Ni2AuIn (P4/mmm); DFT-PBEsol; intrinsic resistivity at 300 K: 11.0 μΩ-cm
Au₃Ag (#187); DFT-PBEsol; intrinsic resistivity at 300 K: 3.0 μΩ-cm
rock-salt TiC (#225), ε = +1.5% along [001], all other strain components zero; DFT-r2SCAN; intrinsic resistivity at 300 K: 12.8 μΩ-cm [observed: unstrained TiC (cubic, Fm-3m): resistivity = 52.5 μΩ cm]
Y₂GeSi₂ (#71); DFT-PBEsol; intrinsic resistivity at 300 K: 21.0 μΩ-cm